Task: estimate the the RPA on formation and cohesion (on PBEsol's orbitals) result for BaInSn (P-6m2).
Answer: E_coh (RPA) 3.02 eV per atom

Task: estimate the the RPA on formation and cohesion (on PBEsol's orbitals) result for ZrPd3 (Pm-3m).
Answer: E_coh (RPA) 5.00 eV per atom

Q: What does the RPA on formation and cohesion (on PBEsol's orbitals) give for monoclinic Cu2SiS3 (Cc)?
A: The E_coh (RPA) is 3.70 eV per atom and the RPA formation energy is -0.56 eV per atom.

In the lab, NaSH (R-3m) shows a formation enthalpy of -238.9 kJ/mol, or -0.8253 eV/atom (298.15 K).
Q: What does the RPA on formation and cohesion (on PBEsol's orbitals) give for NaSH (P21/m)?
A: The E_coh (RPA) is 2.84 eV per atom and the RPA formation energy is -0.83 eV per atom.

Q: What does the RPA on formation and cohesion (on PBEsol's orbitals) give for CaRh6As4 (No. 187)?
A: The E_coh (RPA) is 4.79 eV per atom.

Q: What does the RPA on formation and cohesion (on PBEsol's orbitals) give for Mg3Ru5PdSn3 (I-4m2)?
A: The E_coh (RPA) is 4.39 eV per atom.

Q: What does the RPA on formation and cohesion (on PBEsol's orbitals) give for Li2SnN2 (No. 164)?
A: The E_coh (RPA) is 3.47 eV per atom.

Task: estimate the the RPA on formation and cohesion (on PBEsol's orbitals) result for γ-MnP4.
Answer: E_coh (RPA) 3.58 eV per atom

Task: estimate the the RPA on formation and cohesion (on PBEsol's orbitals) result for Ti5Al11 (No. 119).
Answer: E_coh (RPA) 3.98 eV per atom

Task: estimate the the RPA on formation and cohesion (on PBEsol's orbitals) result for L12 Mg3In (No. 221).
Answer: E_coh (RPA) 1.71 eV per atom

Task: estimate the the RPA on formation and cohesion (on PBEsol's orbitals) result for SrB2S4 (R-3).
Answer: E_coh (RPA) 4.41 eV per atom and RPA formation energy -1.10 eV per atom

Task: estimate the the RPA on formation and cohesion (on PBEsol's orbitals) result for CoP2 (No. 14).
Answer: E_coh (RPA) 4.20 eV per atom

Q: What does the RPA on formation and cohesion (on PBEsol's orbitals) give for Cs2(N3)Br (No. 127)?
A: The E_coh (RPA) is 3.51 eV per atom and the RPA formation energy is -0.71 eV per atom.

Task: estimate the the RPA on formation and cohesion (on PBEsol's orbitals) result for Sc2AgAl3 (P-6m2).
Answer: E_coh (RPA) 3.69 eV per atom and RPA formation energy -0.43 eV per atom

Q: What does the RPA on formation and cohesion (on PBEsol's orbitals) give for CsCl-type TiOs?
A: The E_coh (RPA) is 6.94 eV per atom.

In experiments on ScAs (Fm-3m), the cohesive energy is 227 kcal/mol (six-coordinate structure).
Q: What does the RPA on formation and cohesion (on PBEsol's orbitals) give for rock-salt ScAs (Fm-3m)?
A: The E_coh (RPA) is 4.69 eV per atom.